formula; symmetry; system; method; remark; result; observed
Al8C3N4; R-3m, no. 166; aluminum-site silver (next to 3 C), 1-in-24 replacement; r²SCAN; -; density of states within about 0.4 eV of the Fermi energy 0.110 states/eV per atom; -
Ba3NiO4; R-3c, no. 167; -; r²SCAN; -; largest local spin magnetic moment μ_spin 1.373 Bohr magnetons; -
Mo8P5; Pm, no. 6; -; HSEsol; -; density of states within about 0.4 eV of the Fermi energy 0.410 states/eV per atom; -
La3Pt2Si4; C2/m, no. 12; neutral vacant platinum site, 27-atom cell, μ_i = μ_i(pure element); WC; doubtful: it includes the strain energy of another functional's geometry; formation energy 3.04 eV; -
AgSbS(100); Pnma, no. 62; film thickness 12.3 Å; PBEsol; -; conduction band minimum below the vacuum level 4.44 eV; -
Au2AgSn; P4/mmm, no. 123; silver-site cadmium, 1-in-8 replacement; HSE06; -; density of states within about 0.4 eV of the Fermi energy 0.256 states/eV per atom; -
LaAgMo2O8; I-4, no. 82; silver-site copper, 1-in-4 replacement; LDA; doubtful: it includes the strain energy of another functional's geometry; substitution energy 0.31 eV; -
SrAgCrTe3(010); P2_1/m, no. 11; film thickness 4.2 Å; LDA; -; electron work function 4.75 eV; -
Al2V2O7(001); C2/c, no. 15; film thickness 9.7 Å; MGGAC; -; VBM depth below vacuum 6.00 eV; -
zinc-blende InSb; F-43m, no. 216; -; r2SCAN50; -; "calculated largest gap near E_F 2.436 eV; calculated energy gap between occupied and unoccupied states 2.436 eV"; band gap 0.17 eV (298 K, direct)
metacinnabar (HgS); -; mercury-site silver, 1-in-27 replacement; r2SCAN+D3(BJ); -; substitution energy 0.82 eV; -
Mn4AlGe; Pmc2_1, no. 26; neutral germanium-on-manganese antisite defect (next to 3 Al, 2 Ge and 7 Mn), calculated in a cell of 24 atoms; optB86b-vdW; -; "density of states within about 0.4 eV of the Fermi energy 0.916 states/eV per atom; spin polarization near the Fermi level -7.16 %; total spin magnetic moment of the cell 36.6 Bohr magnetons; largest local spin magnetic moment μ_spin 2.806 Bohr magnetons"; -
Zn4Hf3SnO12; P-1, no. 2; -; r²SCAN; -; volume per atom 11.2 A^3/atom; -
InGaAl4Sb6; Pm, no. 6; -; r²SCAN; -; "unit-cell parameter a 7.635 Å; b-axis lattice constant 4.407 Å; unit cell dimension c 10.79 Å"; -
Ag5Al(010); Cmmm, no. 65; film thickness 6.0 Å; HISS; doubtful; electron work function 4.27 eV; -
Zr3PtN; Cmcm; -; PET-OMAD-S (machine-learned potential); -; E_form -1.32 eV atom⁻¹; -